Calculated properties

We ran HSE06 on tetragonal K2CdGeO4 (I-4, no. 82) and found that its theoretical energy band gap is 4.05 eV.